{"formula": "rhombohedral ordered Cd₀.₅Zn₀.₅In₂O₄", "sg": "R3m", "xc": "optPBE-vdW", "atomic volume [Å³/atom]": 14}
{"formula": "KAlMo2O8", "sg": "P-3m1", "xc": "LDA+U", "calculated minimum direct band gap [eV]": 4.358}
{"formula": "tetragonal ordered In₀.₅Ga₀.₂₅Al₀.₂₅As", "sg": "I-4", "xc": "LDA", "remark": "doubtful: it includes the strain energy of another functional's geometry", "heat of formation [eV per atom]": -0.3}
{"formula": "rhombohedral In₂HgSe₂", "sg": "R-3m", "xc": "mBEEF", "direction-averaged hole mass mh (harmonic mean) [m0]": 0.714}
{"formula": "Hf2PdIn", "sg": "P4/mmm", "xc": "PET-OMat-S (machine-learned potential)", "minimum optical phonon frequency ω_min at the Γ point (imaginary modes negative) [cm⁻¹]": 77.24}
{"formula": "rhombohedral ordered Sc₀.₅In₀.₂₅Al₀.₂₅N", "sg": "R-3m", "case": "ε_biax = +0.75% in the (0001) plane", "xc": "DD-r²SCANH", "calculated minimum direct band gap [eV]": 3.442}
{"formula": "orthorhombic Al₂GaP₂Sb", "sg": "Imm2", "xc": "rSCAN", "atomic volume [Å³/atom]": 23}
{"formula": "TiMoSiC3", "sg": "P3m1", "xc": "HSE06", "atomic volume [Å³/atom]": 12}
{"formula": "Ta8CuRuRh2", "sg": "I4/mmm", "xc": "HSE06", "atomic volume [Å³/atom]": 17}
{"formula": "cubic InMg₇", "sg": "Fm-3m", "xc": "r2SCAN", "density of states N(E) averaged over approximately EF ± 0.2 eV [states/eV per atom]": 0.396}
{"formula": "orthorhombic VMo₃Si₄", "sg": "Pmmm", "xc": "MN15-L", "density of states N(E) averaged over approximately EF ± 0.2 eV [states/eV per atom]": 0.661}
{"formula": "orthorhombic Na₂RbH₃", "sg": "Immm", "case": "under uniaxial strain of +1.5% in the [001] direction", "xc": "r2SCAN", "atomic volume [Å³/atom]": 18}
{"formula": "rhombohedral InVO₃", "sg": "R-3", "xc": "HSE06", "heat of formation [eV per atom]": -2.2}
{"formula": "trigonal Rh₉Ta₂Zr", "sg": "P-3m1", "case": "under uniaxial strain of +1% in the [11-20] direction", "xc": "LDA", "density of states N(E) averaged over approximately EF ± 0.4 eV [states/eV per atom]": 0.723}
{"formula": "RhPt5", "sg": "C2/m", "case": "+2.4% uniaxial strain along [100]", "xc": "HSE06", "atomic volume [Å³/atom]": 15}
{"formula": "ThOHF", "sg": "R-3m", "xc": "r²SCAN+D3(BJ)", "volumetric mass density [g cm⁻³]": 8.672, "average nearest-neighbor distance ⟨dNN⟩ [Å]": 2.295, "lattice constant a [Å]": 3.839, "c [Å]": 24.12, "mean distance between the fluorine site and the 7 closest atoms [Å]": 2.571}
{"formula": "tetragonal CuTiGe", "sg": "P4/nmm", "xc": "SevenNet-l3i5 (machine-learned potential)", "remark": "without LO-TO splitting", "highest Γ-point phonon frequency [cm⁻¹]": 261}
{"formula": "orthorhombic ordered Sc₀.₂₅Al₀.₇₅N", "sg": "Amm2", "xc": "GW (G₀W₀@HSE06)", "calculated band gap [eV]": 4.6}
{"formula": "rhombohedral ordered In₀.₂₅Ga₀.₇₅P₀.₇₅As₀.₂₅", "sg": "R3m", "case": "ε_biax = -1.5% in the (0001) plane", "xc": "GW (G₀W₀@HSE06)", "calculated band gap [eV]": 1.5}
{"formula": "Zn3STe2", "sg": "Cc", "xc": "Stillinger-Weber (force field)", "atomic volume [Å³/atom]": 25}
{"formula": "monoclinic Y₆SbAs₃Se₂", "sg": "C2", "xc": "vdW-DF2", "atomic volume [Å³/atom]": 27}
{"formula": "rhombohedral LiK₂P", "sg": "R3m", "xc": "HSE06", "remark": "doubtful: it relaxed to a cell whose proportions differ from the given one's by over 8%", "atomic volume [Å³/atom]": 30}
{"formula": "tetragonal PbCdCuAgSe₄", "sg": "I-4", "xc": "PET-OMat-S (machine-learned potential)", "atomic volume [Å³/atom]": 28}
{"formula": "BaYPd2Al4", "sg": "Amm2", "xc": "r2SCAN", "atomic volume [Å³/atom]": 22}
{"formula": "monoclinic Zn₃Be₃TeSe₅", "sg": "Cm", "xc": "PBEsol", "remark": "doubtful: it relaxed to a cell whose proportions differ from the given one's by over 8%", "heat of formation [eV per atom]": -0.6}
{"formula": "orthorhombic ordered Mg₀.₄Cd₀.₆S₀.₈Se₀.₂", "sg": "Imm2", "case": "+1.5% (001) biaxial strain, out-of-plane dimension fixed", "xc": "BLYP", "elastic strain energy [meV/atom]": 3.552, "mean in-plane normal stress in the tension-positive convention [GPa]": 1.416}
{"formula": "Si4Ge3Sn", "sg": "Cm", "case": "-2% biaxial strain in the (001) plane", "xc": "PET-OMAD-S (machine-learned potential)", "minimum optical phonon frequency ω_min at the Γ point (imaginary modes negative) [cm⁻¹]": 25.13}
{"formula": "Cd2HgZnS3Se", "sg": "Pm", "xc": "MACE-MPA-0 (machine-learned potential)", "B0 [GPa]": 49}
{"formula": "tetragonal V₂ScYO₈", "sg": "I-4", "case": "ε_biax = +0.75% in the (001) plane", "xc": "r2SCAN", "atomic volume [Å³/atom]": 11}
{"formula": "monoclinic CaH₄O₂BrCl", "sg": "Cm", "case": "cell parameters taken from SrH₄O₂BrCl", "xc": "PBEsol", "average nearest-neighbor distance ⟨dNN⟩ [Å]": 1.442, "mean distance between the calcium site and the 2 closest atoms [Å]": 2.333}
{"formula": "MgRh2Al", "sg": "P4/mmm", "xc": "LAK", "remark": "doubtful: it includes the strain energy of another functional's geometry", "heat of formation [eV per atom]": -0.9}
{"formula": "tetragonal Cu₃BS₄", "sg": "I-42m", "xc": "HSE06", "heat of formation [eV per atom]": -0.3}